Within LAK, a neutral Si interstitial in X2-Sc2SiO5 (C2/c) (32-atom cell, from the pure elements) (remark: doubtful: it includes the strain energy of another functional's geometry) is found to have an energy of formation of 5.67 eV. A neutral O vacancy (2-fold site) in CsFeS2O8 (P-3) (36-atom cell, from the pure elements) was studied in DFT-HSE06 (remark: not the ground state), where its energy of formation equals 2.93 eV. Within PET-OMat-S (machine-learned potential), a neutral nickel monovacancy (V$_{Ni}$) in Fe$_{3}$Co$_{4}$Pt$_{2}$Ni (No. 99) (40-atom host supercell, chemical potentials taken from the elemental phases) is found to have an energy of formation of 1.10 eV. A neutral bromine monovacancy (V$_{Br}$) (site 2 of 3) in Sr$_{4}$BiBr$_{5}$ (No. 12) (30-atom host supercell, chemical potentials taken from the elemental phases) was studied in DFT-HSE06 (remark: doubtful: it includes the strain energy of another functional's geometry), where its energy of formation equals 4.29 eV. A neutral hydrogen interstitial defect (H$_{i}$) in Sr$_{2}$Ag$_{3}$In$_{6}$ (No. 157) (33-atom host supercell, chemical potentials taken from the elemental phases) was studied in DFT-r2SCAN, where its energy of formation equals 0.36 eV. Within DFT-r2SCAN, a neutral aluminum monovacancy (V$_{Al}$) (site 1 of 2) in InAlO$_{3}$ (No. 146) (40-atom host supercell, chemical potentials taken from the elemental phases) is found to have an energy of formation of 13.06 eV. A neutral Hf vacancy (site 1 of 2) in Hf3Ta2C5 (C2/m) (30-atom cell, from the pure elements) was studied in r2SCAN+D3(BJ)-ATM, where its energy of formation equals 6.55 eV. Neutral antisite sulfur on the niobium sublattice (S$_{Nb}$) (13-fold site) in Nb$_{5}$S$_{2}$ (No. 2) (supercell of 28 atoms, under niobium-rich conditions) was studied in DFT-r2SCAN, where its energy of formation equals 2.25 eV. Within DFT-PBEsol, a neutral Ru vacancy (site 2 of 2) in Ti6Ru7Al16 (Fm-3m) (29-atom cell, from the pure elements) is found to have an energy of formation of 2.00 eV. A neutral yttrium monovacancy (V$_{Y}$) in YZnGa$_{2}$ (No. 123) (32-atom host supercell, chemical potentials taken from the elemental phases) was studied in DFT-HSE06 (remark: doubtful: it includes the strain energy of another functional's geometry), where its energy of formation equals 3.30 eV. A neutral B antisite on the Mg site in Mg2Ir5ZnB2 (P4/mbm) (40-atom cell, from the pure elements) was studied in DFT-HSE06 (remark: doubtful: it includes the strain energy of another functional's geometry), where its energy of formation equals 3.29 eV. Within DFT-r2SCAN, the neutral nitrogen vacancy (VN) (next to 3 Al, 2 Ga and 1 In) in Al2GaInN4 (C2/m) (32-atom cell, from the pure elements) is found to have an energy of formation of 3.80 eV. A neutral In vacancy (next to 4 P) in In4NP3 (Amm2) (32-atom cell, from the pure elements) was studied in PET-OMat-S (machine-learned potential), where its energy of formation equals 1.56 eV. A neutral scandium interstitial (Sc$_{i}$) in ScIn$_{2}$S$_{4}$ (No. 74) (28-atom host supercell, chemical potentials taken from the elemental phases) was studied in r2SCAN+SOC (remark: doubtful: it includes the strain energy of another functional's geometry), where its energy of formation equals -2.49 eV. Within DFT (LDA), a neutral Rb vacancy in Rb2NaP (P63/mmc) (32-atom cell, from the pure elements) (remark: doubtful: it includes the strain energy of another functional's geometry) is found to have an energy of formation of 1.20 eV. A neutral oxygen interstitial defect (O$_{i}$) in La$_{4}$RhPd (No. 124) (24-atom host supercell, chemical potentials taken from the elemental phases) was studied in DFT-PBEsol, where its energy of formation equals -5.09 eV. Within DFT-PBEsol, a neutral Sc-on-Ir antisite in Sc2IrCu (P4/mmm) (32-atom cell, from the pure elements) is found to have an energy of formation of 3.06 eV. Within r2SCAN+D3(BJ)-ATM, a neutral tellurium monovacancy (V$_{Te}$) (site 1 of 2) in Zn$_{4}$S$_{3}$Te (No. 8) (32-atom host supercell, chemical potentials taken from the elemental phases) is found to have an energy of formation of 2.92 eV. Within DFT (LDA), a neutral Ga vacancy in GaAlNAs (P2221) (32-atom cell, from the pure elements) (remark: doubtful: it includes the strain energy of another functional's geometry) is found to have an energy of formation of 1.20 eV. A neutral nitrogen monovacancy (V$_{N}$) (site 4 of 4) in Y$_{2}$InAlN$_{4}$ (No. 6) (32-atom host supercell, chemical potentials taken from the elemental phases) was studied in mBEEF (remark: doubtful: it includes the strain energy of another functional's geometry), where its energy of formation equals 2.33 eV. Within r2SCAN+SOC, a neutral gallium monovacancy (V$_{Ga}$) (site 2 of 4) in Ga$_{2}$Al$_{2}$AsSb$_{3}$ (No. 6) (32-atom host supercell, chemical potentials taken from the elemental phases) (remark: doubtful: it includes the strain energy of another functional's geometry) is found to have an energy of formation of 2.46 eV. Neutral antisite selenium on the platinum sublattice (Se$_{Pt}$) (next to 6 Se) in SnPt$_{2}$SSe$_{5}$ (No. 156) (36-atom host supercell, chemical potentials taken from the elemental phases) was studied in rVV10, where its energy of formation equals 1.58 eV. A neutral tellurium monovacancy (V$_{Te}$) (site 1 of 4) in Mg$_{3}$Zn$_{5}$Se$_{4}$Te$_{4}$ (No. 6) (32-atom host supercell, chemical potentials taken from the elemental phases) was studied in DFT-HSE06, where its energy of formation equals 3.32 eV. A neutral palladium monovacancy (V$_{Pd}$) (next to 6 Pd and 8 Sc) in MgSc$_{2}$Pd$_{3}$ (No. 123) (24-atom host supercell, chemical potentials taken from the elemental phases) was studied in DFT-r2SCAN, where its energy of formation equals 2.22 eV.